{"compound": "TaMo7N8", "space_group": "Cm", "system": "O_N (site 5 of 6), 1 in 16", "method": "HSE06 hybrid DFT", "mean density of states in a window of roughly ±0.4 eV centred on EF [states/eV per atom]": 0.246}
{"compound": "Y8C3NSe4", "space_group": "R-3m", "method": "r2SCAN+SOC", "mean density of states in a window of roughly ±0.4 eV centred on EF [states/eV per atom]": 0.162}
{"compound": "In3AsSb2", "space_group": "Cm", "system": "Sb_i^×, 24-atom cell", "method": "vdW-DF2", "mean density of states in a window of roughly ±0.4 eV centred on EF [states/eV per atom]": 0.393}
{"compound": "Cs2TaF2Br4", "space_group": "C2/m", "method": "vdW-DF2", "mean density of states in a window of roughly ±0.4 eV centred on EF [states/eV per atom]": 0.316}
{"compound": "MoReSn2S8", "space_group": "P1", "system": "In_Sn (site 1 of 2), 1 in 6", "method": "r2SCAN meta-GGA", "mean density of states in a window of roughly ±0.4 eV centred on EF [states/eV per atom]": 0.338}
{"compound": "nickeline (nickel arsenide)", "space_group": "P63/mmc", "method": "DFT-LDA", "mean density of states in a window of roughly ±0.4 eV centred on EF [states/eV per atom]": 0.590}
{"compound": "Sc4InBiN2", "space_group": "P-6m2", "method": "HSE06 hybrid DFT", "mean density of states in a window of roughly ±0.4 eV centred on EF [states/eV per atom]": 0.405}
{"compound": "Ta2Pd9Au", "space_group": "P4/mmm", "method": "HSE06 hybrid DFT", "mean density of states in a window of roughly ±0.4 eV centred on EF [states/eV per atom]": 0.174}
{"compound": "Au3Zn", "space_group": "R-3m", "system": "Pt_Au (next to 9 Au and 3 Zn), 16.7% Pt", "method": "vdW-DF-C09", "mean density of states in a window of roughly ±0.4 eV centred on EF [states/eV per atom]": 0.326}
{"compound": "CaLaSe2", "space_group": "P4/mmm", "system": "Ca_La^×, 32-atom cell", "method": "DFT-LDA", "mean density of states in a window of roughly ±0.4 eV centred on EF [states/eV per atom]": 0.265}
{"compound": "Pd12In3Sn", "space_group": "P4/mmm", "system": "Pb substituting for In (site 1 of 2), 1 in 6", "method": "r2SCAN meta-GGA", "mean density of states in a window of roughly ±0.4 eV centred on EF [states/eV per atom]": 0.648}
{"compound": "SrPtZn", "space_group": "P4/nmm", "system": "Sr_Zn^×, 24-atom cell", "method": "r2SCAN meta-GGA", "mean density of states in a window of roughly ±0.4 eV centred on EF [states/eV per atom]": 0.346}
{"compound": "PtMn", "space_group": "P4/mmm", "system": "Sn_Pt, 1 in 16", "method": "HSE06 hybrid DFT", "remark": "doubtful: the run may have ended in a false, metastable or unconverged electronic or spin state", "mean density of states in a window of roughly ±0.4 eV centred on EF [states/eV per atom]": 0.255, "maximum spin magnetic moment on a single atom [Bohr magnetons]": 4.408}
{"compound": "C15 YbRh2", "method": "GGA-PBEsol", "remark": "doubtful", "mean density of states in a window of roughly ±0.4 eV centred on EF [states/eV per atom]": 4.511}
{"compound": "Zr5Ru6Al", "space_group": "Immm", "system": "V_Zr^× (site 3 of 3), 24-atom cell", "method": "DFT-LDA", "mean density of states in a window of roughly ±0.4 eV centred on EF [states/eV per atom]": 0.614}
{"compound": "Mg4RhCu3", "space_group": "P4/mmm", "system": "Rh_Cu^× (site 1 of 3), 32-atom cell", "method": "HSE06 hybrid DFT", "mean density of states in a window of roughly ±0.4 eV centred on EF [states/eV per atom]": 0.324}
{"compound": "Ba3SrLa2O6", "space_group": "C2", "method": "TM", "mean density of states in a window of roughly ±0.4 eV centred on EF [states/eV per atom]": 0.271}
{"compound": "Ir29PtAl6", "space_group": "Cmmm", "method": "GGA-PBEsol", "mean density of states in a window of roughly ±0.4 eV centred on EF [states/eV per atom]": 0.854}
{"compound": "Ti5Nb5Mo2", "space_group": "C2/m", "method": "GGA-PBEsol", "mean density of states in a window of roughly ±0.4 eV centred on EF [states/eV per atom]": 1.448, "isotropic shear modulus μ (Hill approximation) [GPa]": 36.79, "polycrystalline Young's modulus (Hill) [GPa]": 102.5, "Poisson's ratio (Hill)": 0.394}
{"compound": "Ti2Ta2Pt4Al5Cu3", "space_group": "Fmm2", "method": "r2SCAN meta-GGA", "mean density of states in a window of roughly ±0.4 eV centred on EF [states/eV per atom]": 0.584}
{"compound": "L12 Pt3Ag", "space_group": "Pm-3m", "system": "Ir substituting for Ag, 1 in 8", "method": "GGA-PBEsol", "mean density of states in a window of roughly ±0.4 eV centred on EF [states/eV per atom]": 0.985}
{"compound": "Sr2TiTaO6", "space_group": "Fm-3m", "system": "Rb_Sr, 1 in 8", "method": "HSE06 hybrid DFT", "mean density of states in a window of roughly ±0.4 eV centred on EF [states/eV per atom]": 0.162}
{"compound": "ScNi2Zn", "space_group": "P4/mmm", "system": "neutral Zn-on-Ni antisite, 32-atom cell", "method": "GGA-PBEsol", "mean density of states in a window of roughly ±0.4 eV centred on EF [states/eV per atom]": 0.464}
{"compound": "La2IrAu3Al4", "space_group": "C222", "system": "Ag_Au (4-fold site), 1 in 9", "method": "r2SCAN meta-GGA", "mean density of states in a window of roughly ±0.4 eV centred on EF [states/eV per atom]": 0.528}
{"compound": "La2Ir2Au", "space_group": "P2/m", "method": "HSE06 hybrid DFT", "mean density of states in a window of roughly ±0.4 eV centred on EF [states/eV per atom]": 0.461}
{"compound": "LaSn2Sb", "space_group": "P4/mmm", "system": "Ge_Sb, 1 in 8", "method": "r2SCAN+D3(BJ)", "mean density of states in a window of roughly ±0.4 eV centred on EF [states/eV per atom]": 0.570}
{"compound": "MgAu6", "space_group": "P4/mmm", "system": "Li_Au (8-fold site), 1 in 24", "method": "r2SCAN+SOC", "mean density of states in a window of roughly ±0.4 eV centred on EF [states/eV per atom]": 0.272}
{"compound": "MoSi2C3", "space_group": "P63mc", "system": "Si_Mo^×, 48-atom cell", "method": "HISS", "mean density of states in a window of roughly ±0.4 eV centred on EF [states/eV per atom]": 0.209}
{"compound": "NaIrPb2O6", "space_group": "R3", "system": "V substituting for Pb (site 1 of 2), 1 in 6", "method": "r2SCAN meta-GGA", "mean density of states in a window of roughly ±0.4 eV centred on EF [states/eV per atom]": 0.421}
{"compound": "SnNb2MoS8", "space_group": "P3m1", "system": "Bi substituting for Nb (site 2 of 2), 1 in 6", "method": "rVV10", "mean density of states in a window of roughly ±0.4 eV centred on EF [states/eV per atom]": 0.355, "spin polarization near the Fermi level [%]": -2.30, "maximum spin magnetic moment on a single atom [Bohr magnetons]": 0.166}
{"compound": "Ba2CuO3", "space_group": "Immm", "system": "F substituting for O (next to 2 Cu), 1 in 15", "method": "GGA-PBEsol", "mean density of states in a window of roughly ±0.4 eV centred on EF [states/eV per atom]": 0.113}
{"compound": "Zr3CN", "space_group": "Imm2", "method": "r2SCAN meta-GGA", "mean density of states in a window of roughly ±0.4 eV centred on EF [states/eV per atom]": 0.392, "isotropic shear modulus μ (Hill approximation) [GPa]": 118.1, "polycrystalline Young's modulus (Hill) [GPa]": 289.8, "energy relative to the composition-weighted average of Zr3N2 and Zr3C2 in their Immm forms [meV/atom]": -24.90, "Poisson's ratio (Hill)": 0.227, "polycrystalline longitudinal sound velocity [km/s]": 7.153}